compound & symmetry & system & functional & remark & result & lab value \\
\hline
BAs & P6$_3$/mmc, no. 194 & - & DFT-LDA & - & lowest optical-branch frequency at the BZ center (negative for an imaginary mode) 23.00 cm-1 & - \\
Cu$_2$ZnTiSe$_4$ & I$\bar{4}$2m, no. 121 & - & DFT (PBE) & - & lowest optical-branch frequency at the BZ center (negative for an imaginary mode) 43.75 cm-1 & - \\
stishovite (SiO$_2$) & - & pressure: 9 GPa & DFT (PBE) & - & lowest optical-branch frequency at the BZ center (negative for an imaginary mode) 212.0 cm-1; one-third of the trace of the high-frequency dielectric tensor 3.425 & SiO2 (amorphous) at ambient pressure: electronic permittivity = 2.13 \\
LaFeGa$_2$O$_6$ & I$\bar{4}$2m, no. 121 & - & MACE-MPA-0 (machine-learned potential) & - & lowest optical-branch frequency at the BZ center (negative for an imaginary mode) -204.3 cm-1 & - \\
ordered CdS$_{0.5}$Se$_{0.5}$ & P3m1, no. 156 & under uniaxial strain of -1.5% in the [0001] direction & Stillinger-Weber (force field) & - & lowest optical-branch frequency at the BZ center (negative for an imaginary mode) 85.39 cm-1 & - \\
HfTaN2 & P-6m2 & +0.5% uniaxial strain along [0001] & DFT (PBEsol) & - & lowest optical-branch frequency at the BZ center (negative for an imaginary mode) 115.7 cm-1 & - \\
Al3P2As & P3m1 & on the lattice of Ga3P2As & PBE+D3 & - & lowest optical-branch frequency at the BZ center (negative for an imaginary mode) 78.92 cm-1 & - \\
Sr5Ge3H & I4/mcm & - & PET-OMAD-S (machine-learned potential) & - & lowest optical-branch frequency at the BZ center (negative for an imaginary mode) 29.10 cm-1 & - \\
Ga$_2$CS & R3m, no. 160 & under uniaxial strain of -2% in the [0001] direction & DFT (PBEsol) & - & lowest optical-branch frequency at the BZ center (negative for an imaginary mode) 96.61 cm-1 & - \\
alpha-GeTe & - & +1.5% equibiaxial strain in (0001) & DFT (PBE) & - & lowest optical-branch frequency at the BZ center (negative for an imaginary mode) 74.67 cm-1 & - \\
InGaPAs & P3m1 & -1.2% biaxial strain in the (0001) plane & GFN1-xTB (tight binding) & - & lowest optical-branch frequency at the BZ center (negative for an imaginary mode) 36.24 cm-1 & - \\
GaAl & R-3m & -2% biaxial strain in the (0001) plane & DFT (PBEsol) & doubtful: the k-mesh, or the interpolation on it, may be too coarse & lowest optical-branch frequency at the BZ center (negative for an imaginary mode) 68.61 cm-1 & - \\
ordered Si$_{0.5}$Ge$_{0.5}$ & Amm2, no. 38 & -1.2% equibiaxial strain in (100) & PET-MAD-S 1.6 (machine-learned potential) & - & lowest optical-branch frequency at the BZ center (negative for an imaginary mode) 75.39 cm-1 & - \\
Al2O3 & R3m & -1% biaxial strain in the (0001) plane & PET-OMAD-S (machine-learned potential) & - & lowest optical-branch frequency at the BZ center (negative for an imaginary mode) 227.0 cm-1 & - \\
WTe$_2$ & - & two-dimensional crystal, biaxially strained in plane by +2% & DFT (PBEsol) & - & lowest optical-branch frequency at the BZ center (negative for an imaginary mode) 121.0 cm-1 & - \\
WC-type MoP & - & -1.2% equibiaxial strain in (0001) & optB88-vdW & - & lowest optical-branch frequency at the BZ center (negative for an imaginary mode) 396.0 cm-1 & - \\
Al2AsP & P-4m2 & on the lattice of Ga2AsP & PET-OMat-S+D3(BJ) (machine-learned potential) & - & lowest optical-branch frequency at the BZ center (negative for an imaginary mode) 111.0 cm-1 & - \\
tetragonal PtS & - & - & DFT (r2SCAN) & - & lowest optical-branch frequency at the BZ center (negative for an imaginary mode) 108.8 cm-1 & - \\
Li$_2$SnO$_2$ & P$\bar{3}$m1, no. 164 & - & CHGNet 0.3.0 (machine-learned potential) & - & lowest optical-branch frequency at the BZ center (negative for an imaginary mode) 122.3 cm-1 & - \\
4H-SiC & - & - & revPBE & - & lowest optical-branch frequency at the BZ center (negative for an imaginary mode) 193.6 cm-1 & - \\
GeTeO$_4$ & Cmmm, no. 65 & in the SnTeO$_4$ lattice & MACE-MPA-0+D3(BJ) (machine-learned potential) & - & lowest optical-branch frequency at the BZ center (negative for an imaginary mode) -243.8 cm-1 & - \\
Ga$_2$AlN$_3$ & I$\bar{4}$m2, no. 119 & - & DFT (PBEsol) & - & lowest optical-branch frequency at the BZ center (negative for an imaginary mode) 172.4 cm-1 & - \\
ScZnAlO4 & R3m & +2% biaxial strain in the (0001) plane & PET-OMAD-S (machine-learned potential) & - & lowest optical-branch frequency at the BZ center (negative for an imaginary mode) 107.6 cm-1 & - \\
Fe$_3$Co$_2$Ni$_7$ & P$\bar{4}$m2, no. 115 & - & SevenNet-0 (machine-learned potential) & - & lowest optical-branch frequency at the BZ center (negative for an imaginary mode) 84.08 cm-1 & - \\
Sr$_4$Sn$_3$ & I$\bar{4}$3d, no. 220 & - & PET-OMat-S (machine-learned potential) & - & lowest optical-branch frequency at the BZ center (negative for an imaginary mode) 45.83 cm-1 & - \\
WTiSeTe$_3$ & P3m1, no. 156 & pressure: 1 GPa & rev-vdW-DF2 & - & lowest optical-branch frequency at the BZ center (negative for an imaginary mode) 25.40 cm-1 & - \\
LaZnPO & P4/nmm, no. 129 & - & PW91 & - & lowest optical-branch frequency at the BZ center (negative for an imaginary mode) 62.73 cm-1 & - \\
LaScO$_3$ & P3m1, no. 156 & - & MACE-MPA-0 (machine-learned potential) & - & lowest optical-branch frequency at the BZ center (negative for an imaginary mode) 23.13 cm-1 & - \\
CsRbGeI$_6$ & F$\bar{4}$3m, no. 216 & - & MACE-MPA-0 (machine-learned potential) & - & lowest optical-branch frequency at the BZ center (negative for an imaginary mode) 10.67 cm-1 & - \\
Ba$_3$Sn$_3$SiGe$_2$ & R32, no. 155 & - & SevenNet-0 (machine-learned potential) & - & lowest optical-branch frequency at the BZ center (negative for an imaginary mode) -45.24 cm-1 & - \\
γ-CuCl & - & uniaxial ε_[001] = +2%, ε$_⊥$ = 0 & MACE-MPA-0 (machine-learned potential) & - & lowest optical-branch frequency at the BZ center (negative for an imaginary mode) 131.5 cm-1 & - \\
TiWO$_5$ & Pmc2$_1$, no. 26 & - & SevenNet-0 (machine-learned potential) & - & lowest optical-branch frequency at the BZ center (negative for an imaginary mode) 36.34 cm-1 & - \\